DFT results

| formula | space group | system | functional | remark | result |
|---|---|---|---|---|---|
| H-terminated Si(001)-(2×1) stepped surface whose SB step edges are not rebonded | - | reaction SiCl4(g) + H* → SiCl3* + HCl(g) (exchange with a surface group; the two bonds swap partners) at a surface Si atom at a step's edge, 4.73 nm² simulation cell | transition-state theory on rev-vdW-DF2//r²SCAN+rVV10 | not checked against measurements | log10 of the rate of crossing the barrier in s⁻¹ (from the gas at 1 Torr, per free site, 400 °C) -13.9; log10 of the rate of crossing the barrier in s⁻¹ (from the gas at 1 Torr, per free site, 600 °C) -10.1; log10 of the rate of crossing the barrier in s⁻¹ (from the gas at 1 Torr, per free site, 800 °C) -7.7; log10 of the rate of crossing the barrier in s⁻¹ (from the gas at 1 Torr, per free site, 1000 °C) -6.1; log10 of the rate constant of crossing the barrier in s⁻¹ (from the adsorbed state, 400 °C) -5.1; log10 of the rate constant of crossing the barrier in s⁻¹ (from the adsorbed state, 600 °C) -1.0 |
| neutral loss of CO on electron ionization of gaseous Mn(CO)2 (products: Mn(CO)⁺ + CO + 2 e⁻) | - | - | r²SCAN-D4//ωB97X-D3(BJ) | not checked against measurements | thermochemical threshold energy at 0 K 8.51 eV |
| low quartz (SiO2) | - | C on the Si site complexed with As on the Si site, charge 0, spin 1/2, about C1 symmetry, nucleus: O with 1 Si at 1.62 Å and 1 As at 1.73 Å, 1.73 Å from the atom with the most spin, the higher in isotropic coupling's size of 2 such | HSE | this charge is never the stable one | net p spin on the atom (in its PAW sphere) 0.037 electrons |
| YAl3N4 | Cm, no. 8 | Cu on the Al site, chemically ordered alloy, 2a site, 4 N neighbors, mean bond length 1.96 Å | HSE | this method missed its lab check on levels | zero phonon line (hole capture at charge -2) 2.22 eV; relaxation energy (hole capture at charge -2) 0.82 eV; mean phonon energy (hole capture at charge -2) 52 meV; lower bound on the Huang Rhys factor (hole capture at charge -2) 15.9; classical barrier to nonradiative capture (hole capture at charge -2) 0.59 eV; emission peak if radiative (hole capture at charge -2) 1.39 eV |
| parallel-aligned BN homobilayer undergoing in-plane interlayer translation from Ab Bc to Ab Ca registry | - | stacking written from the bottom layer up, anion sites capitalized | HSE06-D3(BJ) on r²SCAN+rVV10 geometries | not checked against measurements | change in the electrostatic potential step (vacuum above minus below) -218.3 mV; switchable 2D polarization (half the magnitude of the change in the vertical dipole per area) 0.967 pC/m |
| the reaction Si2H6* → SiH3SiH2* + H* on Ni/Si-terminated NiSi(111) | - | - | optB88-vdW//rev-vdW-DF2 | the same calculation in rev-vdW-DF2 missed its lab check; no saddle was found on the path; the top lies below the separated reactants or products | energy of the proposed path's top above the adsorbed reactant -0.05 eV; energy of the proposed path's top relative to the gas-phase reactant -0.36 eV |
| near-interface trivalent silicon (two N back bonds, one O back bond), Si4O5N2 on Si(001) | - | 1.9 Å into the amorphous Si4O5N2 from interface 1, total charge 0, reaction: Si-H + H′2 → Si-H′ + HH′ | HSE | one path at one site in one model; not checked against measurements | forward barrier 2.76 eV; reverse barrier 2.78 eV; reaction energy (final less initial state) -0.02 eV |
| isolated system of one neutral molybdenum atom and one neutral rhodium atom | - | lowest state found, impact parameter b = 0, vs. Ecm | scalar-relativistic ωB97M-V | not checked against measurements | distance of closest approach (at 1 eV) 1.738 Å; distance of closest approach (at 3 eV) 1.660 Å; distance of closest approach (at 10 eV) 1.517 Å; distance of closest approach (at 30 eV) 1.343 Å; distance of closest approach (at 100 eV) 1.120 Å; distance of closest approach (at 300 eV) 0.907 Å |
| second transition state in the aqueous cleavage of the Si-H bond of Si(GeH3)2(OH)-H (a cluster model of SiGe) by water | - | 3 further explicit waters, in pure water, associative path; at this point: Si-H breaks and H transfer | B3LYP-D4/C-PCM | - | Si-H distance (bond to the leaving group) 1.770 Å; magnitude of the imaginary frequency 926 cm-1 |
| polar orthorhombic (Pca21) HfO2 with Ti on 6.25% of the cation sites | - | (001) film, -3% biaxial strain, Hf30Ti2O64 SQS cell, single domain, axis 1 = long axis, axis 3 ∥ P (fluorite reference) | DFT-LDA | not checked against measurements | elastic constant C44 98 GPa; elastic constant C55 115 GPa; elastic constant C66 168 GPa |
| Sn substituting for Al at the Σ5 (310)[001] symmetric tilt grain boundary in CsCl-type NiAl | - | 1.29 solute atoms per nm² | GGA-PBEsol | not checked against measurements | segregation energy from the same sort of site in bulk NiAl (negative if bound) (most stable site) -0.81 eV |
| Ti2SnC MAX phase | P63/mmc | averaged over orientations, single crystal with fully diffuse surfaces | r²SCAN with spin–orbit coupling + a Boltzmann size-effect model | not checked against measurements; its bulk resistivity comes from a calculation that missed its lab check | thin-film resistivity at 295 K (5 nm thick) 33.9 μΩ cm; thin-film resistivity at 295 K (10 nm thick) 25.5 μΩ cm; thin-film resistivity at 295 K (20 nm thick) 21.1 μΩ cm; thin-film resistivity at 295 K (50 nm thick) 18.6 μΩ cm |
| aqueous [Cu(C2H7NO)(H2O)2]⁺ | - | T-shaped, singlet, ligand bound by 1 amine N, protonated at alcohol O; ligand, in any protonation state: ethanolamine | B3LYP-D4/C-PCM with no outer waters | - | O-H bond length of the most positive H 0.971 Å; zero-point energy 393.0 kJ/mol; coordination number of Cu 3 |
| 3-layer stack of GaS in AbbA BaaB AbbA stacking | - | stacking written from the bottom layer up, anion sites capitalized | HSE06 on r²SCAN+rVV10 geometries | not checked against measurements | calculated band gap 2.64 eV |
| LuRh3B2 | P6/mmm | r2SCAN structure | r²SCAN with spin–orbit coupling | - | mean Fermi velocity 6.21 ×10⁵ m/s |
| β-Si3N4(0001) with NH2 and NH coverages of 6.0 and 6.0 nm⁻² | - | band of the bend of NH bonded to two Si (mixed with the torsion of NH2 bonded to Si; the 4th highest in wavenumber of 4 such; one mode per cell) at the reacting site before the step N-HfCl3* + NH3 → N-HfCl2(NH2)* + HCl (earlier: HfCl4 binds at N-H and loses Cl as HCl), slab model with a cell area of 1.5 nm² | rev-vdW-DF2 | such values missed their lab check in r2SCAN+rVV10 | harmonic wavenumber 679 cm-1 |